ωB97M-V//ωB97X-D3(BJ) predicts that the gas-phase dissociation Mo(NtBu)2Cl2⁺ → Mo(NtBu)2Cl⁺ + Cl (remark: not checked against measurements) has an E$_{diss}$ at 0 K of 3.28 eV.
ωB97M-V//ωB97X-D3(BJ) predicts that the gas-phase dissociation InMe2(OH2)⁺ → InMe2⁺ + H2O (remark: not checked against measurements) has an E$_{diss}$ at 0 K of 0.98 eV.
ωB97M-V//ωB97X-D3(BJ) predicts that the gas-phase dissociation COBr2⁻ → CBr2 + O⁻ (remark: not checked against measurements) has an E$_{diss}$ at 0 K of 7.72 eV.
ωB97M-V//ωB97X-D3(BJ) predicts that the gas-phase dissociation GeCl3(NMe2)⁻ → GeCl2(NMe2)⁻ + Cl (remark: not checked against measurements) has an E$_{diss}$ at 0 K of 2.08 eV.
ωB97M-V//ωB97X-D3(BJ) predicts that the gas-phase dissociation GeHMe2⁻ → GeHMe + CH3⁻ (remark: not checked against measurements) has an E$_{diss}$ at 0 K of 3.29 eV.
ωB97M-V//ωB97X-D3(BJ) gives the gas-phase dissociation CF3CF2CHF2⁻ (much stretched) → CF3CF2CHF⁻ + F (parent molecule: 1,1,1,2,2,3,3-heptafluoropropane) (remark: not checked against measurements; the ion is at best metastable) an E$_{diss}$ at 0 K of 3.05 eV.
ωB97M-V//ωB97X-D3(BJ) predicts that the gas-phase dissociation InMe2(CH2Ph)⁻ → InMe2 + CH2Ph⁻ (remark: not checked against measurements) has an E$_{diss}$ at 0 K of 1.96 eV.
ωB97M-V//ωB97X-D3(BJ) predicts that the gas-phase dissociation BMeCl2⁺ → BMeCl⁺ + Cl (remark: not checked against measurements) has an E$_{diss}$ at 0 K of 0.93 eV.
ωB97M-V//ωB97X-D3(BJ) predicts that gas-phase cleavage of the parent ion RuOCl$_{2}$⁺ into the fragment ion RuOCl⁺ and atomic Cl (remark: not checked against measurements) has an E$_{diss}$ at 0 K of 2.52 eV.
ωB97M-V//ωB97X-D3(BJ) predicts that the gas-phase dissociation MgH(tBu)⁻ → MgH + tBu⁻ (remark: not checked against measurements) has an E$_{diss}$ at 0 K of 2.37 eV.
ωB97M-V//ωB97X-D3(BJ) predicts that the gas-phase dissociation AsCl2(NEt2)⁺ → AsCl2 + NEt2⁺ (rearranged) (remark: not checked against measurements; the ion is at best metastable) has an E$_{diss}$ at 0 K of -0.61 eV.
ωB97M-V//ωB97X-D3(BJ) gives the gas-phase dissociation Ru(allyl)Cl(CO)2⁻ → Ru(allyl)(CO)2 + Cl⁻ (remark: not checked against measurements) an E$_{diss}$ at 0 K of 1.45 eV.